{"compound": "KNa₂TlBr₃Cl", "space_group": "Pm", "method": "HSE03", "B0 [GPa]": 18}
{"compound": "ordered Mg₀.₂Zn₀.₈Se", "space_group": "I4̄", "method": "PET-OMAD-S (machine-learned potential)", "B0 [GPa]": 58}
{"compound": "ordered MgSe₀.₅Te₀.₅", "space_group": "P4/mmm", "method": "DFT (PBEsol)", "B0 [GPa]": 56}
{"compound": "La3BiS3", "space_group": "C2/m", "method": "SevenNet-l3i5+D3(BJ) (machine-learned potential)", "B0 [GPa]": 50}
{"compound": "V₂Pd₂C", "space_group": "R3̄m", "method": "hybrid DFT (HSE06)", "B0 [GPa]": 208}
{"compound": "GeGaSbSe", "space_group": "P3m1", "method": "SevenNet-0+D3(BJ) (machine-learned potential)", "B0 [GPa]": 46}
{"compound": "Ag2InSn", "space_group": "Amm2", "method": "SevenNet-l3i5 (machine-learned potential)", "B0 [GPa]": 58}
{"compound": "Ta₂Ag₃Pd", "space_group": "Pm", "method": "DFT (r2SCAN)", "B0 [GPa]": 173}
{"compound": "V₃W₅", "space_group": "Im3̄m", "method": "DFT (r2SCAN)", "B0 [GPa]": 275}
{"compound": "ScCu₄Al", "space_group": "F4̄3m", "method": "DFT (PBEsol)", "B0 [GPa]": 136}
{"compound": "Sc2Te3", "space_group": "R-3c", "method": "PET-MAD-S 1.6 (machine-learned potential)", "B0 [GPa]": 50}
{"compound": "WZrC₂", "space_group": "P6̄", "method": "DFT (PBEsol)", "B0 [GPa]": 265}